compound & space group & system & method & remark & lowest plasmon energy for the most conductive or the average polarisation [eV] \\
\hline
Mg4Hg3P2 & No. 139 & - & r2SCAN, for the best-conducting or the mean polarisation & - & 13.70 \\
MgGa2 & No. 194 & - & r2SCAN, for the best-conducting or the mean polarisation & - & 13.78 \\
BaMg2Tl2 & No. 139 & - & r2SCAN, for the best-conducting or the mean polarisation & - & 9.88 \\
Cs4HgC16 & No. 164 & wavelength: 633, thickness: 10 & PBEsol, for the best-conducting or the mean polarisation & - & 2.13 \\
NaOsO2Cl2 & No. 38 & - & r2SCAN, for the best-conducting or the mean polarisation & - & 2.64 \\
Na2Au2Sn & R-3m & wavelength: 633, thickness: 10 & PBEsol, for the best-conducting or the mean polarisation & - & 9.00 \\
LiTlIn & P4mm & - & r2SCAN, for the best-conducting or the mean polarisation & - & 10.62 \\
AcTe2 & No. 129 & wavelength: 633, thickness: 10 & r2SCAN, for the best-conducting or the mean polarisation & - & 2.02 \\
BaPoI & No. 129 & - & r2SCAN+rVV10, for the best-conducting or the mean polarisation & - & 2.47 \\
Y2Tl3O2 & No. 139 & wavelength: 633, thickness: 10 & r2SCAN+rVV10, for the best-conducting or the mean polarisation & - & 12.51 \\
Lu3BeB5 & P-62m & - & r2SCAN, for the best-conducting or the mean polarisation & - & 18.90 \\
Li2AlSn & No. 123 & - & r2SCAN, for the best-conducting or the mean polarisation & - & 13.27 \\
BaSr2Cu6Al3 & No. 164 & wavelength: 555, thickness: 10 & PBEsol, for the best-conducting or the mean polarisation & above a zero of ε1 at 2.97 eV that is too damped to count & 10.50 \\
NaHg3 & No. 194 & wavelength: 800, thickness: 10 & PBEsol, for the best-conducting or the mean polarisation & - & 8.29 \\
V3AlC & No. 221 & wavelength: 450, thickness: 10 & PBEsol, for the best-conducting or the mean polarisation & - & 19.15 \\
SrInN & No. 129 & - & r2SCAN+rVV10, for the best-conducting or the mean polarisation & above a zero of ε1 at 2.21 eV that is too damped to count & 10.77 \\
LuBiTe & No. 129 & - & r2SCAN+rVV10, for the best-conducting or the mean polarisation & - & 16.66 \\
Sr2Mg7P & P-3 & wavelength: 633, thickness: 10 & r2SCAN, for the best-conducting or the mean polarisation & above a zero of ε1 at 0.54 eV that is too damped to count & 10.74 \\
Y3Ni & Cmcm & - & r2SCAN, for the best-conducting or the mean polarisation & above a zero of ε1 at 0.72 eV that is too damped to count & 12.26 \\
Sr2Pd2Cd & No. 71 & - & r2SCAN, for the best-conducting or the mean polarisation & - & 7.01 \\
SrYS2 & P63/mmc & - & r2SCAN, for the best-conducting or the mean polarisation & - & 0.95 \\
MoRh2Al2Ge3 & No. 2 & wavelength: 633, thickness: 10 & r2SCAN, for the best-conducting or the mean polarisation & - & 20.14 \\
LuYAu2 & No. 225 & wavelength: 633, thickness: 10 & PBEsol, for the best-conducting or the mean polarisation & above a zero of ε1 at 2.37 eV that is too damped to count & 11.04 \\
CaIrB & No. 187 & - & r2SCAN, for the best-conducting or the mean polarisation & - & 1.72 \\